DFT results

TiV2Mn4Ga in I4/mmm, #139; r²SCAN; magnetization M: 0.5 μ_B/atom
Bi2Mg8Te5 in P3m1, #156; r2SCAN+rVV10; magnetization M: 0.0 μ_B/atom
Co3In in P4/nmm, #129; r²SCAN (remark: the magnetic order is undecided); magnetization M: 1.3 μ_B/atom
lanthanum oxyselenide in I4/mmm, #139; r2SCAN+rVV10; magnetization M: 0.0 μ_B/atom
V12Cu3Ga5N4 in R3, #146; r²SCAN; magnetization M: 0.0 μ_B/atom
CoZn2Si in F-43m; r²SCAN; magnetization M: 0.0 μ_B/atom
Ni2TiSiO6 in Pm; r2SCAN+U (remark: the magnetic order is undecided); magnetization M: 0.1 μ_B/atom
Ti3Ru3OsSb2 in R3m; r²SCAN; magnetization M: 0.0 μ_B/atom